Simulation summary

Calculations on an In atom (bonded to 5 O and 1 H; to 5 O without the defect; 2.24 Å from the defect) at an O vacancy holding one H (charge +1; as H on metal; the missing O was bonded to 3 In; nearest metals In at 2.0 Å, In at 2.0 Å, In at 2.2 Å, Zn at 3.3 Å and In at 3.6 Å) in amorphous In-Zn oxide (In:Zn = 5:1) with LAK on r2SCAN geometries (remark: such values missed their lab check, which had only other elements; a learned potential made the glass) yield a quadrupole coupling constant C_Q of ¹¹⁵In of 371 MHz.

With r2SCAN with semicore states, we obtain for an In atom (bonded to 5 O at 2.06 to 2.20 Å) (the lower in coupling of 2 such) in non-crystalline In–Ga–Zn oxide with [In]:[Ga]:[Zn] = 3:2:1 (defect-free, quenched sample 8) (remark: such values missed their lab check, which had only other elements; a learned potential made the glass; the sign means little, as η is near 1) a quadrupole coupling constant C_Q of ¹¹⁵In of 182 MHz.

With LAK on r2SCAN geometries, we obtain for an In atom (bonded to 6 O at 2.09 to 2.35 Å) in amorphous InGaO_x (In/Ga = 1/2) (defect-free, quenched sample 3) (remark: such values missed their lab check, which had only other elements; a learned potential made the glass) a quadrupole coupling constant C_Q of ¹¹⁵In of -165 MHz.

With HSE06 on r2SCAN geometries, we obtain for an In atom (bonded to 5 O; 2.84 Å from the defect) at interstitial H (charge +1; as a hydroxyl; nearest metals Zn at 2.5 Å, In at 2.7 Å, In at 2.8 Å, In at 2.8 Å and In at 3.4 Å) in amorphous In-Ga-Zn oxide (In:Ga:Zn = 10:1:1) (remark: such values missed their lab check, which had only other elements; a learned potential made the glass) a quadrupole coupling constant C_Q of ¹¹⁵In of -352 MHz.

Calculations on an In atom (bonded to 5 O and 1 H; to 6 O without the defect; 2.21 Å from the defect) at an O vacancy holding one H (charge +1; as H on metal; the missing O was bonded to 4 In; nearest metals In at 2.2 Å, In at 2.4 Å, In at 2.6 Å, In at 2.7 Å and Ga at 2.9 Å) in amorphous InGaO_x (In/Ga = 3/1) with HSE06 on r2SCAN geometries (remark: such values missed their lab check, which had only other elements; a learned potential made the glass) yield a quadrupole coupling constant C_Q of ¹¹⁵In of -284 MHz.

With r2SCAN with semicore states, we obtain for an In atom (bonded to 6 O at 2.13 to 2.32 Å) in In2O3 in the amorphous phase (defect-free, quenched sample 6) (remark: such values missed their lab check, which had only other elements; a learned potential made the glass) a quadrupole coupling constant C_Q of ¹¹⁵In of 117 MHz.

With LAK on r2SCAN geometries, we obtain for an In atom (bonded to 6 O at 2.11 to 2.28 Å) in amorphous InGaO_x (In/Ga = 2/1) (defect-free, quenched sample 7) (remark: such values missed their lab check, which had only other elements; a learned potential made the glass; the sign means little, as η is near 1) a quadrupole coupling constant C_Q of ¹¹⁵In of -140 MHz.

Calculations on an In atom (bonded to 6 O; 3.29 Å from the defect) at an O vacancy with two H 4.3 Å away (charge 0; as two H on metals; the missing O was bonded to 4 In; the metals nearest to the vacant site are In at 2.2 Å, In at 2.7 Å, In at 2.7 Å, In at 2.9 Å and Zn at 3.0 Å) in amorphous InZnO_x (In/Zn = 1/2) with r2SCAN meta-GGA (remark: such values missed their lab check, which had only other elements; a learned potential made the glass; includes a lasting rearrangement of the glass) yield a quadrupole coupling constant C_Q of ¹¹⁵In of -221 MHz and an EFG asymmetry parameter η of 0.58.

With LAK on r2SCAN geometries, we obtain for an In atom (bonded to 6 O; 2.81 Å from the defect) at an O vacancy with one H 3.8 Å away (charge -1; as H on metal; the missing O was bonded to 3 In and 1 Zn; the metals nearest to the vacant site are Zn at 1.8 Å, In at 1.8 Å, In at 2.2 Å, Zn at 2.9 Å and In at 3.2 Å) in amorphous InZnO_x (In/Zn = 2/1) (remark: such values missed their lab check, which had only other elements; a learned potential made the glass; it may ionize in a larger cell; metals trap two of the electrons, and in HSE06 such forms are almost never as stable as charge +1; the sign means little, as η is near 1) a quadrupole coupling constant C_Q of ¹¹⁵In of 254 MHz.

With LAK on r2SCAN geometries, we obtain for an In atom (bonded to 6 O at 2.07 to 2.42 Å) in non-crystalline In–Ga–Zn oxide with [In]:[Ga]:[Zn] = 2:1:3 (defect-free, quenched sample 7) (remark: such values missed their lab check, which had only other elements; a learned potential made the glass; the sign means little, as η is near 1) a quadrupole coupling constant C_Q of ¹¹⁵In of 210 MHz.

Calculations on an In atom (bonded to 6 O at 2.08 to 2.32 Å) (the 3rd highest in coupling of 3 such) in amorphous In-Ga-Zn oxide (In:Ga:Zn = 3:1:1) (defect-free, quenched sample 5) with LAK on r2SCAN geometries (remark: such values missed their lab check, which had only other elements; a learned potential made the glass) yield a quadrupole coupling constant C_Q of ¹¹⁵In of -267 MHz.

With LAK on r2SCAN geometries, we obtain for an In atom (bonded to 6 O; 3.64 Å from the defect) at an O vacancy holding two H (charge +2; as one H on metal and a hydroxyl; the missing O was bonded to 3 In and 1 Ga; nearest metals In at 2.0 Å, In at 2.2 Å, Ga at 2.4 Å, In at 2.8 Å and In at 3.8 Å) in amorphous In-Ga oxide (In:Ga = 1:1) (remark: such values missed their lab check, which had only other elements; a learned potential made the glass) a quadrupole coupling constant C_Q of ¹¹⁵In of -296 MHz.

Calculations on an In atom (with a share of the trapped electrons; neighbours O at 2.17, 2.22 and 2.23 Å; nearest metal Zn at 2.58 Å; 1.42 Å from the defect) at an O vacancy with one H 2.7 Å away (charge -1; as H on metal; the missing O was bonded to 1 In and 3 Zn; the metals nearest to the vacant site are In at 1.4 Å, Zn at 2.2 Å, Zn at 2.4 Å, Zn at 3.0 Å and In at 3.2 Å) in InGaZnO4 in the amorphous phase with r2SCAN meta-GGA (remark: such values missed their lab check, which had only other elements; a learned potential made the glass; metals trap two of the electrons, and in HSE06 such forms are almost never as stable as charge +1; includes a lasting rearrangement of the glass) yield a quadrupole coupling constant C_Q of ¹¹⁵In of -284 MHz and an EFG asymmetry parameter η of 0.45.

With HSE06 on r2SCAN geometries, we obtain for an In atom (bonded to 6 O; 3.91 Å from the defect) at an O vacancy holding one H (charge -1; as H on metal; the missing O was bonded to 1 In, 1 Ga and 1 Zn; nearest metals Ga at 1.5 Å, In at 1.8 Å, Zn at 2.1 Å, In at 3.6 Å and In at 3.6 Å) in amorphous In-Ga-Zn oxide (In:Ga:Zn = 2:1:1) (remark: such values missed their lab check, which had only other elements; a learned potential made the glass; it may ionize in a larger cell; metals trap two of the electrons, and in HSE06 such forms are almost never as stable as charge +1) a quadrupole coupling constant C_Q of ¹¹⁵In of -111 MHz.

With LAK on r2SCAN geometries, we obtain for an In atom (bonded to 5 O; 2.52 Å from the defect) at interstitial H (charge +1; as a hydroxyl; nearest metals Ga at 2.3 Å, In at 2.5 Å, In at 2.5 Å, Ga at 2.6 Å and Ga at 2.8 Å) in amorphous In-Ga-Zn oxide (In:Ga:Zn = 1:4:1) (remark: such values missed their lab check, which had only other elements; a learned potential made the glass) a quadrupole coupling constant C_Q of ¹¹⁵In of 204 MHz.

With LAK on r2SCAN geometries, we obtain for an In atom (bonded to 6 O at 2.05 to 2.30 Å) in non-crystalline In–Ga–Zn oxide with [In]:[Ga]:[Zn] = 2:3:1 (defect-free, quenched sample 4) (remark: such values missed their lab check, which had only other elements; a learned potential made the glass; the sign means little, as η is near 1) a quadrupole coupling constant C_Q of ¹¹⁵In of -213 MHz.

Calculations on an In atom (bonded to 6 O; to 5 O without the defect; 2.69 Å from the defect) at interstitial H (charge -1; as a hydroxyl; nearest metals Zn at 2.5 Å, In at 2.5 Å, In at 2.7 Å, In at 2.8 Å and In at 3.0 Å) in non-crystalline In–Ga–Zn oxide with [In]:[Ga]:[Zn] = 4:1:1 with HSE06 on r2SCAN geometries (remark: such values missed their lab check, which had only other elements; a learned potential made the glass; metals trap two of the electrons, and in HSE06 such forms are almost never as stable as charge +1; includes a lasting rearrangement of the glass) yield a quadrupole coupling constant C_Q of ¹¹⁵In of -170 MHz.